Simulation summary

| Crystal | Symmetry | System | Method | Remark | Result |
|---|---|---|---|---|---|
| CoSi2 | Fm-3m, No. 225 | randomly distributed P_Si substitutional defects, 12.1 defects per 100 lattice sites, i.e. 18% of the Si sublattice | r2SCAN on PBEsol geometries | - | density of states at the Fermi level 0.26 states/(eV atom) |
| MoSi2 | I4/mmm, No. 139 | Si lattice sites left vacant at random, 3.2 defects per 100 lattice sites, i.e. 5% of the Si sublattice | r2SCAN on PBEsol geometries | - | density of states at the Fermi level 0.42 states/(eV atom) |
| Ru2Si | Pnma | randomly placed Ru vacancies, 6.2 per 100 lattice sites, or 9% of the Ru sites | r2SCAN on PBEsol geometries | - | density of states at the Fermi level 0.75 states/(eV atom) |
| Ir | Fm-3m, No. 225 | suspended 0.65 nm diameter [100]-oriented nanowire, 9 atoms per period | PBEsol on rescaled r2SCAN geometries | functionals differ widely on its moments; its moments gain little, and may vanish with more k-points | density of states at the Fermi level 1.99 states/(eV atom) |
| Al | Fm-3m, No. 225 | free-standing (110) nanofilm (thickness 1.83 nm), number of atomic layers N = 13 | PBEsol on rescaled r2SCAN geometries | - | density of states at the Fermi level 0.426 states/(eV atom) |
| Al3Sc | Pm-3m, No. 221 | free-standing (110) nanofilm (thickness 0.72 nm), 5 atomic layers thick, Al-terminated top and bottom, top side covered with 4.2 ordered H adatoms per nm² | r2SCAN | - | density of states at the Fermi level (per atom of the conductor) 0.412 states/(eV atom) |
| Cu | Fm-3m, No. 225 | free-standing (110) nanofilm (thickness 0.76 nm), number of atomic layers N = 6 | r2SCAN | - | density of states at the Fermi level 0.354 states/(eV atom) |
| RhAl | Pm-3m, No. 221 | free-standing (110) nanofilm (thickness 0.63 nm), 3 atomic layers thick, top surface covered by an ordered oxygen overlayer at 8 atoms nm⁻² | r2SCAN | - | density of states at the Fermi level (per atom of the conductor) 0.449 states/(eV atom) |
| IrAl | Pm-3m | free-standing 0.57 nm diameter [110] nanowire, 8 atoms per repeat, as Al4Ir4 | RPBE on rescaled r2SCAN geometries | - | density of states at the Fermi level (broadened, with the Fermi level inside its gap) 0.0964 states/(eV atom) |
| PtSi | Pnma, No. 62 | free-standing (010) nanofilm (thickness 0.54 nm), number of atomic layers N = 3 | r2SCAN | - | density of states at the Fermi level 0.323 states/(eV atom) |
| MoP | P-6m2, No. 187 | suspended 0.76 nm diameter [0001]-oriented nanowire, 10 atoms per unit cell, composition Mo5P5 | PBEsol on rescaled r2SCAN geometries | functionals differ widely on its moments | density of states at the Fermi level 0.601 states/(eV atom) |
| NbAs | I4_1md, No. 109 | free-standing (001) nanofilm (thickness 0.59 nm), non-symmetric slab, 4 layers of atoms, niobium-terminated upper face decorated with ordered hydrogen adatoms at an areal density of 8.3 nm⁻² | RPBE on rescaled r2SCAN geometries | functionals differ widely on its moments | density of states at the Fermi level (per atom of the conductor) 0.645 states/(eV atom) |
| amorphous WC | - | melt-quenched | r2SCAN on PBEsol geometries | some light atoms bonded to each other; a learned potential made the glass | density of states at the Fermi level 0.36 states/(eV atom); energy above the P-6m2 crystal 0.652 eV/atom |
| TaN | P-6m2, No. 187 | suspended 1.07 nm diameter [0001]-oriented nanowire, 24 atoms per unit cell, composition Ta12N12 | RPBE on rescaled r2SCAN geometries | functionals differ widely on its moments; another spin state competes | density of states at the Fermi level 0.366 states/(eV atom) |
| NiAl | Pm-3m | randomly placed interstitial N atoms, 11.8 per 100 lattice sites | LDA on PBEsol geometries | - | density of states at the Fermi level 0.35 states/(eV atom) |
| RuAl | Pm-3m | randomly placed interstitial C atoms, 11.8 per 100 lattice sites | r2SCAN on PBEsol geometries | - | density of states at the Fermi level 0.31 states/(eV atom) |